{"compound": "amorphous InGaZnO4 (a-InGaZnO4)", "system": "Ga atom (neighbours O at 1.78, 1.81 and 1.90 Å; nearest metal Zn at 2.77 Å; 1.73 Å from the defect) with the most spin in its sphere at an O vacancy (charge +1; the missing O was bonded to 2 Ga and 1 Zn; nearest metals Ga at 1.7 Å, Ga at 1.8 Å, Zn at 2.0 Å, In at 3.7 Å and Zn at 3.8 Å)", "method": "LAK on r²SCAN geometries", "remark": "a learned potential made the glass; this form is never the stable one in HSE06", "s-orbital spin population in the atom's PAW sphere [electrons]": 0.057, "l = 1 projected spin population in the atom's PAW augmentation sphere [electrons]": 0.077, "on-site d spin population (PAW sphere) [electrons]": 0.008}